Pb2TiTcO6 in Pc by a switching path (energies and Berry phases in r2SCAN) => intrinsic coercive electric field Ec 3.1 MV/cm